Simulation summary

According to r2SCAN, an O atom (bonded to 2 In and 1 Ga; 3.16 Å from the defect) at an O vacancy holding two H (charge +2; as one H on metal and a hydroxyl; the missing O was bonded to 1 In, 1 Ga and 1 Zn; nearest metals Ga at 1.8 Å, In at 2.1 Å, Zn at 2.6 Å, Ga at 3.1 Å and Zn at 3.8 Å) in low-density amorphous InGaZnO$_{4}$ (4.75 g/cm³) (remark: such values missed their lab check; a learned potential made the glass; the sign means little, as η is near 1) has a ¹⁷O C_Q of 4.46 MHz and a quadrupole asymmetry parameter η of 1.

According to r2SCAN+rVV10, the reaction O-InMe2* + H2O → O-InMe(OH)* + CH4 (co-reactant's ligand exchange; following O-H* + InMe3 → O-InMe2* + CH4; the grafted In is bonded to one O and one OH of the surface) on hydroxylated (101) surface of α-cristobalite SiO$_{2}$, 4.9 OH nm⁻², all single silanols (lateral cell area of 1.63 nm²) has a formed In-O bond length in the final state (FS) of 2.02 Å and a formed H-O bond length in the final state (FS) of 1.00 Å.